DFT results

Te on P's site next to a vacancy of Ga in zinc-blende GaP [F-43m] (charge -1, spin 1/2, about Cs symmetry, nucleus: P with 3 Ga at 2.35 Å, with the most spin) was studied in PBEsol on HSE06 geometries (remark: the isotropic part lacks core polarization; in a test radical the isotropic part was over 25% off the all-electron value), where its isotropic ³¹P hyperfine coupling a equals 289 MHz and its axial ³¹P hyperfine coupling b (A∥ = a + 2b) equals 154 MHz.
Within r2SCAN, Br trapped at a vacancy of Ir in IrAl [Pm-3m] (Br next to 8 Al and 5 Ir) (remark: the real crystal is probably full of vacancies, unlike this ideal one) is found to have a vibrational energy ħω of Br in the fixed host (lowest of three modes) of 14 meV, a vibrational energy ħω of Br in the fixed host (middle of three modes) of 15 meV and a vibrational energy ħω of Br in the fixed host (highest of three modes) of 15 meV.
the reaction in water with HF and Si(OH)₃(Si(SiH₃)₃) as reactants and SiF(OH)₃ and SiH(SiH₃)₃ as products (1 M undissociated species in pure water, implicit solvent only) was studied in LC-ωPBE-D3(BJ)/SMD//B3LYP-D4 (remark: checked against only a few measurements; the continuum hydrates HF too weakly), where its Gibbs energy of reaction at 25 °C equals -130.6 kJ/mol.
An F atom (bonded to 2 Hf of the surface) of reacted F2 (split into F (on N) and F (on Hf)) on aminated monoclinic HfO2(001), with 3.8 bridging NH2 and 3.8 bridging OH per nm² (coverage 0.95 per nm²) was studied in PBEsol ΔSCF on r²SCAN+rVV10 geometries (remark: its lab check passed, but had no case like this; the surface is metastable, as it has a lower form; other products may be lower), where its core-level F 1s binding energy (from the vacuum level of the adsorbate-free surface, calibrated to one measured line) equals 689.33 eV.
Within r2SCAN, a Zn atom (bonded to 4 O; 2.47 Å from the defect) at an O vacancy (charge +2; the missing O was bonded to 1 In and 3 Zn; nearest metals Zn at 2.0 Å, Zn at 2.5 Å, In at 2.5 Å, Zn at 2.9 Å and Zn at 3.2 Å) in low-density amorphous InGaZnO₄ (4.75 g/cm³) (remark: not checked against measurements; a learned potential made the glass; without the cell's charged background, about 0.2 eV higher per unit of positive charge; with the core hole its sign may differ) is found to have an initial-state Zn 1s binding-energy shift (relative to its element's mean in the defect-free film) of 0.28 eV and an initial-state Zn 1s binding-energy shift (relative to the same atom without the defect) of 0.13 eV.
the reaction HCOOH* → HCO* + OH* on Ru(0001) precovered with 1.3 dmpd per nm² (1.59 nm² cell, dmpd: 2,4-dimethylpentadienyl) was studied in harmonic transition-state theory on rev-vdW-DF2 (remark: this method missed its lab check on clean surfaces' barriers), where its log10 of the forward rate constant in s⁻¹ (200 °C) equals 10.1, its log10 of the forward rate constant in s⁻¹ (300 °C) equals 10.5 and its log10 of the forward rate constant in s⁻¹ (400 °C) equals 10.8.
Within HSE06 on r²SCAN+rVV10 geometries, zinc-blende AlN doped with 12.5% Ca on the cation sublattice and compensated by 4.17% vacancies on the N sublattice (relaxed lattice parameters and positions (zero stress), one Al₄₂Ca₆N₄₆ SQS, no configurational averaging) (remark: not checked against measurements) is found to have a highest filled level relative to the wurtzite phase's (aligned at the anions) of 0.21 eV and a lowest empty level relative to the wurtzite phase's (aligned at the anions) of 0.55 eV.
Within B3LYP-D4/C-PCM, the intermediate in the aqueous oxidation of the Si-Ge bond of Si(OH)3-GeH3 (a cluster model of SiGe) by H2O2 with NH3 (3 further explicit waters, etchant at 1 mol/L, its parts already together, multistep oxidation; at this point: adduct) is found to have a Si-Ge distance (bond to the leaving group) of 2.428 Å.
Within r²SCAN with semicore states, an O atom (bonded to 2 In, 1 Ga and 1 Zn at 1.84 to 2.36 Å) in a-InGaZnO (In:Ga:Zn = 2:1:3) (pristine, quenched model 5) (remark: such values missed their lab check; a learned potential made the glass) is found to have a quadrupole coupling C_Q of ¹⁷O of 2.33 MHz.
the reaction Ti(Cp)* → Ti* + (Cp)* on Si/Ti-terminated Ti5Si3(0001) was studied in rev-vdW-DF2 (remark: this method missed its lab check), where its activation barrier from the adsorbed reactant equals 1.30 eV.
aqueous-phase scission of the tantalum–oxygen bond in TaO(OH)₂-OTaO(OH)₂ (a molecular model for Ta₂O₅) by the HF₂⁻ ion (1 M etchant, 2 more waters treated explicitly, bond from the metal to the incoming group forms first) was studied in r²SCAN-D4/SMD//B3LYP-D4 (remark: this method missed its lab check; the metal has fewer neighbors than in many solids, so may react far more easily than its film; the metal may hold too few waters; ωB97M-V's barriers on metals are below measured ones; forms with a further bridge, which can be much lower, were left out), where its Gibbs energy barrier at 25 °C (largest rise from the reactants or any minimum reached first) equals 67.0 kJ/mol and its log10 of the Eyring rate per bond in s⁻¹ (25 °C, 1 mol/L of etchant) equals 1.1.
An O atom (bonded to 1 Ga and 3 Zn; 3.72 Å from the defect) at an O vacancy holding two H (charge 0; as two H on metals; the missing O was bonded to 1 Ga and 3 Zn; nearest metals Ga at 1.7 Å, Zn at 2.2 Å, Zn at 2.4 Å, Zn at 2.5 Å and Zn at 3.3 Å) in non-crystalline Ga-Zn oxide of metal composition Ga:Zn = 1:2 was studied in r2SCAN (remark: such values missed their lab check; a learned potential made the glass; includes a lasting rearrangement of the glass), where its quadrupole coupling C_Q of ¹⁷O equals -2.56 MHz and its field-gradient asymmetry η equals 0.34.
Within r²SCAN-D4//ωB97X-D3(BJ), the gas-phase dissociation Ru(CO)3(NCMe) → Ru(CO)2(NCMe) + CO (NCMe: acetonitrile) (remark: not checked against measurements) is found to have a bond dissociation energy at 0 K of 1.53 eV.
Within RPBE on rescaled r²SCAN geometries, a free-standing 0.68 nm thick (112) film of niobium arsenide (NbAs) [I4₁md] ([11-1] transport at 300 K, asymmetrically terminated film of 6 atomic planes, Nb-terminated top side decorated with ordered N adatoms at an areal density of 3.2 nm⁻²) (remark: not checked against measurements; functionals differ widely on its moments) is found to have a ballistic conductance per width (Fermi level shifted by -0.2 eV) of 1.31 G₀/nm, a ballistic conductance per width (Fermi level shifted by -0.1 eV) of 1.34 G₀/nm, a ballistic conductance per width (Fermi level shifted by +0.1 eV) of 2.57 G₀/nm and a ballistic conductance per width (Fermi level shifted by +0.2 eV) of 2.63 G₀/nm.
Within ωB97X-D3(BJ), the gas-phase formation of WO(CH₃O)₂Cl₂ and HCl from WO(CH₃O)Cl₃ and CH₃OH by protonolysis is found to have a reaction entropy at 298 K and 1 bar of -30.5 J/(mol K) and a zero-point contribution to the reaction enthalpy of -8.7 kJ/mol.
RuO4 adsorbed on Si(111), with one Cl on each top Si atom (coverage 0.87 per nm², intact) was studied in RPBE-D3//r²SCAN+rVV10 (remark: not checked against measurements; at best metastable, as a reacted form is lower in r2SCAN+rVV10), where its adsorption energy (negative if bound) equals -0.26 eV.